Simulation summary

Calculations on the reaction O-SiH2(SiH3)* + O3 → O-SiH(SiH3)(OOOH)* (oxidant's insertion; following O-H* + Si3H8 → O-SiH2(SiH3)* + SiH4; the grafted Si is bonded to one O of the surface) on α-cristobalite SiO2(101) with 4.9 single Si-OH groups per nm² (periodic surface cell, 1.63 nm²) with transition-state theory on rev-vdW-DF2//r2SCAN+rVV10 (remark: not checked against measurements; one determinant describes ozone poorly) yield a common logarithm of the barrier-crossing frequency per free site, in s⁻¹, from the gas at 1 Torr and 100 °C of 4.2, a common logarithm of the barrier-crossing frequency per free site, in s⁻¹, from the gas at 1 Torr and 200 °C of 3.7, a common logarithm of the barrier-crossing frequency per free site, in s⁻¹, from the gas at 1 Torr and 300 °C of 3.4, a common logarithm of the barrier-crossing frequency per free site, in s⁻¹, from the gas at 1 Torr and 400 °C of 3.3, a log10 k (s⁻¹) for barrier crossing from the adsorbed state, 100 °C of 11.0 and a log10 k (s⁻¹) for barrier crossing from the adsorbed state, 200 °C of 11.2.